Calculated properties

Calculations on gaseous MoCp(CO)2(NO) (name: dicarbonyl(cyclopentadienyl)(nitrosyl)molybdenum) with binary-encounter-Bethe (BEB) theory on Hartree-Fock orbitals with an ωB97M-V threshold (remark: not checked against measurements; its ionization threshold is unsure; Hartree-Fock's electronic state may differ from DFT's) yield a maximum total ionisation cross section by electron impact of 23.3 Å² and an electron energy at which the ionization cross section peaks of 82 eV.

Calculations on the gas-phase ion-pair formation e⁻ + MoO(Me-amd)2 → MoO(Me-amd)⁺ + Me-amd⁻ + e⁻ (Me-amd: N,N'-dimethylacetamidinato) with ωB97M-V//ωB97X-D3(BJ) (remark: not checked against measurements) yield a minimum energy thermochemically required for the reaction at 0 K of 9.24 eV.

Calculations on methoxo(methyl)bis(methylcyclopentadienyl)hafnium adsorbed on a full inhibitor layer of trimethoxy(propyl)silane (bound by Si(nPr)(OMe)3 → SiC6H15O3* + ½ H2; 1.9 per nm²) on clean ruthenium (0001) surface (1.57 nm² supercell) with r2SCAN+rVV10 yield a shortest H···H distance between the molecule and an inhibitor of 2.16 Å, a z(Hf, precursor) − z(top heavy atom, undisturbed layer) of 2.2 Å and a net Bader charge of the adsorbed molecule of 0.00 e.

With binary-encounter-Bethe (BEB) theory on Hartree-Fock orbitals with an ωB97M-V threshold, we obtain for gaseous Nb(NMe2)4 (name: tetrakis(dimethylamido)niobium) (remark: not checked against measurements; Hartree-Fock's electronic state may differ from DFT's) an electron-impact TICS at 8 eV of 1.31 Å², an electron-impact TICS at 10 eV of 2.60 Å², an electron-impact TICS at 12 eV of 4.18 Å², an electron-impact TICS at 15 eV of 7.34 Å², an electron-impact TICS at 20 eV of 14.9 Å² and an electron-impact TICS at 30 eV of 26.3 Å².

With scalar-relativistic MP2, we obtain for an isolated neutral Na–Nb atom pair (classical trajectories on the repulsive branch of the lowest potential curve found, at the stated c.m. energy) (remark: not checked against measurements; less sure, as one determinant describes the pair poorly) a transport cross-section σ_tr at E = 100 eV of 3.44 Å², a transport cross-section σ_tr at E = 300 eV of 1.90 Å², a transport cross-section σ_tr at E = 1000 eV of 0.948 Å² and a transport cross-section σ_tr at E = 3000 eV of 0.441 Å².

With r2SCAN with HSE06 band edges, we obtain for F on As's site in zinc-blende GaAs (space group F-43m) a zero-phonon line (ZPL) for electron capture at q = +2 of 0.72 eV, a structural relaxation energy after a defect of charge +2 captures an electron of 0.33 eV, a mean phonon energy of the q → q − 1 electron-capture transition with q = +2 of 15 meV, a S (Huang–Rhys, lower bound) for e⁻ capture at q = +2 of 21.5, a classical electron capture barrier for charge state +2 of 0.11 eV and an emission linewidth at 300 K for electron capture by the +2 charge state of 0.31 eV.

Calculations on an isolated pair of neutral Mn and Ba atoms (lowest electronic state found, spin-unrestricted) with scalar-relativistic r2SCAN yield a N↑ − N↓ at 0.8 Å separation of 1, a N↑ − N↓ at 0.9 Å separation of 1, a N↑ − N↓ at 1 Å separation of 1, a N↑ − N↓ at 1.1 Å separation of 1, a N↑ − N↓ at 1.2 Å separation of 1 and a N↑ − N↓ at 1.3 Å separation of 1.

With r2SCAN with a full core hole, we obtain for an O atom (neighbours Ga at 1.85 Å (which has 4 O), Zn at 2.03 Å (4 O), In at 2.13 Å (5 O); 3.26 Å from the defect) at an O vacancy (charge +2; the missing O was bonded to 3 In; nearest metals In at 2.3 Å, In at 2.5 Å, In at 3.0 Å, In at 3.2 Å and In at 3.3 Å) in a-InGaZnO (In:Ga:Zn = 5:1:6) (broadening width 1 eV, energies corrected to reproduce the experimental peak in ZnO) (remark: such values missed their lab check; a learned potential made the glass; includes a lasting rearrangement of the glass) an O K-edge onset energy (σ = 0.25 Mb) of 531.63 eV, an O K-edge XAS intensity-weighted average energy (IWAE, 528–548 eV) of 538.12 eV, a X-ray absorption peak energy E_p (O K edge, 1st of 2 peaks) of 533.8 eV and an O K-edge XAS peak position (peak 2 of 2) of 537.6 eV.

With CCSD(T)//ωB97X-D3(BJ), we obtain for the gas-phase DEA reaction WO₂I + e⁻ → WOI⁻ + O (remark: not checked against measurements; some of this molecule's thresholds have a large triples correction; a ground state's spin is unsure) a minimum energy thermochemically required for the reaction at 0 K of 5.18 eV.

Calculations on the gas-phase ion-pair formation e⁻ + GeH3(NHMe) → GeH3⁻ + NHMe⁺ (rearranged) + e⁻ with CCSD(T)//ωB97X-D3(BJ) (remark: not checked against measurements) yield a minimum energy thermochemically required for the reaction at 0 K of 7.65 eV.

With r2SCAN+rVV10, we obtain for one Xe atom in a-SiCN:H with 39 at.% H (modeled as Si₃₆N₂₂C₂₈H₅₄) (energetically preferred site in one glass model, centered 2.69 Å from the nearest atom of the unperturbed network, closest approach Xe–H at 2.78 Å) (remark: not checked against measurements; the glass is a bond-switching model) a solution energy (relative to the free gas, negative if bound) of -0.23 eV and a zero-point energy correction to the solution energy of 0.01 eV.

Calculations on the gas-phase dissociative ionization e⁻ + Nb(O)Me2 → NbMe2⁺ + O + 2 e⁻ with PBE0-D3(BJ)//ωB97X-D3(BJ) (remark: not checked against measurements) yield a minimum energy thermochemically required for the reaction at 0 K of 14.20 eV.